DFT results

r2SCAN+rVV10 run on orthorhombic AlSr₃Sb₃ (201) [Cmce], Sr termination above Sb, Sr, Sb, Al, Sr, Sb and Sr, from the bulk band edges finished: electron affinity = 2.82 eV
DD-RSH-CAM run on spinel Sc₂CdSe₄, lithium incorporated on the cadmium sublattice (remark: further charges may be stable) finished: transition level above valence band (+1/-1) = 0.15 eV, transition level below conduction band (+1/-1) = 1.55 eV
r2SCAN with HSE06 band edges run on tetragonal SnMg₂GeP₄ [I4̄], hydrogen interstitial finished: zero phonon line (electron capture at charge 0) = 1.20 eV, relaxation energy (electron capture at charge 0) = 0.87 eV
r2SCAN+rVV10 with HSE06 band edges run on rhombohedral DyTlSe₂ [R3̄m], thallium self-interstitial, under the most favorable growth conditions for the defect finished: formation energy with Fermi level at valence band top (charge +1) = 1.29 eV, formation energy with Fermi level at valence band top (charge 0) = 2.26 eV, formation energy with Fermi level at valence band top (charge -1) = 3.79 eV
r²SCAN run on Ca2Ti3O8 [C2/m], neutral O vacancy, site 4i at 0.1 0 0.41, O-rich finished: unrelaxed formation energy = 6.27 eV
r2SCAN+rVV10 with HSE06 band edges run on orthorhombic Ta₂Sb₂S₇ [Imm2], bromine incorporated on the sulfur sublattice, Wyckoff 4d, x = 0, y = 0.39, z = 0.58, most favourable chemical potentials for this defect (remark: further charges may be stable) finished: formation energy with Fermi level in mid gap = 1.28 eV
r²SCAN run on orthorhombic indium(II) sulfide (InS) [Pnnm] finished: nearest neighbours (In–S) = 2.53 Å
HSE run on Mo₀.₅Nb₁.₅O₅ [C2/c], random mixed crystal finished: calculated band gap = 1.09 eV
r2SCAN with HSE06 band edges run on monoclinic calcium metavanadate (CaV₂O₆) [C2/m], neodymium incorporated on the calcium sublattice finished: unpaired electrons outside 4f shells (charge +1) = 0.00, unpaired electrons outside 4f shells (charge 0) = 1
r²SCAN run on rhombohedral MgSnB₂O₆ (011̄2) [R3̄], a half layer of B₂O₂ termination above 2 O finished: surface energy = 1.11 J/m2
r2SCAN+rVV10 with HSE06 band edges run on Cd3Te2Se [Cc], Li on Cd's site, site 4a at 0 0.08 0 finished: transition level above valence band (0/-1) = 0.05 eV, transition level below conduction band (0/-1) = 1.42 eV
HSE run on zeta-niobia, niobium self-interstitial (remark: further charges may be stable) finished: zero phonon line (hole capture at charge +4) = 3.11 eV, relaxation energy (hole capture at charge +4) = 1.11 eV, mean phonon energy (hole capture at charge +4) = 68 meV, lower bound on the Huang Rhys factor (hole capture at charge +4) = 16.4, classical barrier to nonradiative capture (hole capture at charge +4) = 0.90 eV, emission peak if radiative (hole capture at charge +4) = 2.00 eV
r²SCAN run on orthorhombic Sr₂Si₅N₈ [Pmn2₁], neutral strontium vacancy defect, lattice site 2a (0 0.13 0.37), μ_Sr at the Sr-rich limit finished: unrelaxed formation energy = 7.38 eV
r2SCAN with HSE06 band edges run on monoclinic aluminium selenide (Al₂Se₃) [Cc], silicon incorporated on the aluminum sublattice, on the 4a site, fractional coordinates 0.16, 0.4, 0.49 finished: zero phonon line (hole capture at charge -1) = 1.55 eV, relaxation energy (hole capture at charge -1) = 0.78 eV, emission peak if radiative (hole capture at charge -1) = 0.77 eV, emission width at 300 K (hole capture at charge -1) = 0.49 eV
r²SCAN run on alpha-Al2O3 [R-3c], Mg on Al's site next to a vacancy of Al (remark: Mg_Al–v_Al can rearrange into a lower defect; v_Al can rearrange into a lower defect) finished: binding energy (positive if they attract) (Mg_Al(-1) + v_Al(0) → Mg_Al–v_Al(-1)) = 0.10 eV, binding energy (positive if they attract) (Mg_Al(-1) + v_Al(-1) → Mg_Al–v_Al(-2)) = -0.18 eV, binding energy (positive if they attract) (Mg_Al(-1) + v_Al(-2) → Mg_Al–v_Al(-3)) = -0.42 eV
r2SCAN+U run on mullite-type Mn₂YO₅ (010), 2 O termination above Y, from the bulk band edges finished: electron affinity = 3.13 eV